Computed values

Calculations on TiWCo5NiAl4 (Pmmm) with MACE-MPA-0 (machine-learned potential) (remark: without LO-TO splitting) yield a top optical phonon of 342 cm-1.
Calculations on ordered Mg0.5Zn0.5LaAl (Immm, #71) with PET-MAD-S 1.6 (machine-learned potential) (remark: without LO-TO splitting) yield a top optical phonon of 312 cm-1.
With HSE06, we obtain for TiTa4Mo (F-43m, #216) (remark: without LO-TO splitting) a top optical phonon of 284 cm-1.
With PET-OMat-S (machine-learned potential), we obtain for WTiCo8Al2 (P3m1, #156) (remark: without LO-TO splitting) a top optical phonon of 396 cm-1.
With MACE-MPA-0 (machine-learned potential), we obtain for Ru5Ge2Si3 (P2/m) (remark: without LO-TO splitting) a top optical phonon of 342 cm-1.
With HSE06, we obtain for ordered YTa0.5Nb0.5Sn (P-4m2, #115) (remark: without LO-TO splitting) a top optical phonon of 214 cm-1.
With SevenNet-l3i5 (machine-learned potential), we obtain for Ti7Nb6 (R-3m, #166) (remark: without LO-TO splitting) a top optical phonon of 241 cm-1.
With PBEsol, we obtain for MgTiCdGa (Pmmm, #47) (remark: without LO-TO splitting) a top optical phonon of 301 cm-1.
With PET-OMat-S (machine-learned potential), we obtain for YIn3C3 (P63/mmc) (remark: without LO-TO splitting) a top optical phonon of 550 cm-1.
With SevenNet-0 (machine-learned potential), we obtain for Li2Ga2Se3Te (C2) (remark: without LO-TO splitting) a top optical phonon of 298 cm-1.
Calculations on Mg2InN (R-3m, #166) with LDA (remark: without LO-TO splitting) yield a top optical phonon of 517 cm-1.
Calculations on C6H14N4O4Te2 (P-1, #2) (external pressure of 2 GPa) with r²SCAN+D3(BJ) (remark: without LO-TO splitting) yield a top optical phonon of 3533 cm-1.
Calculations on NpBi2 (Cmce) with MACE-MPA-0 (machine-learned potential) (remark: without LO-TO splitting) yield a top optical phonon of 103 cm-1.
With rev-vdW-DF2, we obtain for sudovikovite (PtSe2) (remark: without LO-TO splitting) a top optical phonon of 213 cm-1.
With PBEsol, we obtain for V6Ga2C (P4/mmm, #123) (remark: without LO-TO splitting) a top optical phonon of 735 cm-1.
With rVV10, we obtain for FeCoPd6 (P4/mmm, #123) (remark: without LO-TO splitting) a top optical phonon of 215 cm-1.
Calculations on SrCu3O4 (Cmmm) with PBEsol (remark: without LO-TO splitting) yield a top optical phonon of 553 cm-1.
With SevenNet-0 (machine-learned potential), we obtain for ScGaH4F2 (I4/mmm) (remark: without LO-TO splitting) a top optical phonon of 2084 cm-1.
With PBEsol, we obtain for Ga2BAs2Sb (P3m1, #156) (remark: without LO-TO splitting) a top optical phonon of 599 cm-1.
Calculations on C8H4N2Se2 (P21/c, #14) (external pressure of 1.5 GPa) with rVV10 (remark: without LO-TO splitting) yield a top optical phonon of 3135 cm-1.
With PET-OMat-S (machine-learned potential), we obtain for IrNi5 (Cmmm, #65) (remark: without LO-TO splitting) a top optical phonon of 266 cm-1.
Calculations on PtCuAl2 (Imm2, #44) with MACE-MPA-0 (machine-learned potential) (remark: without LO-TO splitting) yield a top optical phonon of 334 cm-1.
Calculations on Cd2HgSSe2 (P-3m1, #164) with PET-OMAD-S (machine-learned potential) (remark: without LO-TO splitting) yield a top optical phonon of 206 cm-1.
With MACE-MPA-0 (machine-learned potential), we obtain for Co3FePdNi3 (P4mm) (remark: without LO-TO splitting) a top optical phonon of 243 cm-1.